Calculated properties

| formula | symmetry | theory | ΔE(VB1–VB2) [eV] |
|---|---|---|---|
| TlCdO(PO4) | C2/c, no. 15 | DFT (r2SCAN) | 0.36 |
| SrSnSe2 | P4/mmm, no. 123 | r2SCAN+rVV10 | 2.16 |
| Rb5BiO4F2 | Amm2 | r2SCAN+rVV10 | 0.00 |
| FrKTl2Cl8 | I-4 | r2SCAN+rVV10 | 0.00 |
| Ba2HfP2N6 | R-3m, no. 166 | DFT (r2SCAN) | 0.35 |
| Zn2In2Se5 | R3m | r2SCAN+rVV10 | 0.00 |
| CuGa(SO4)2 | C2/m | DFT (r2SCAN) | 0.26 |
| Rb4HBr2Cl | P2/m | r2SCAN+rVV10 | 1.59 |
| C14H30N2O14 | P-1, no. 2 | r2SCAN+rVV10 | 0.04 |
| NaCaTmBr6 | P-31c | r2SCAN+rVV10 | 0.05 |
| C13H18ClNO2 | P-1 | r2SCAN+rVV10 | 0.01 |
| C6H9BrN2O6P2 | P-1, no. 2 | r2SCAN+rVV10 | 0.02 |